Simulation summary

compound	case	functional	remark	result
SiO$_2$(101) (α-cristobalite, 4.9 single silanols/nm²)	band of the rock of CH3 bonded to N (mixed with the rock of CH3 bonded to C; rock of CH2 bonded to C and N; the higher in wavenumber of 2 such; 3 modes per cell) at the reacting site after the step O-H* + Hf(NEtMe)4 → O-Hf(NEtMe)3* + HNEtMe, lateral cell size 1.6 nm²	rev-vdW-DF2	such values missed their lab check in r2SCAN+rVV10; the product may have lower forms	intensity-weighted harmonic frequency ΣI_iω_i/ΣI_i 1206 cm-1
H/Si(110) (H-capped everywhere but the reacting site)	band of the Si-Si stretch of SiH3 bonded to Si (mixed with the Ge-Si stretch of SiH2 bonded to Ge and Si; one mode per cell) at the reacting site after the step Si2H6(g) → Si2H5* + H* (at two bonded surface atoms (bare Ge and bare Ge)), lateral cell size 1.3 nm²	PBEsol	the product may have lower forms	ω$_{harm}$ 437 cm-1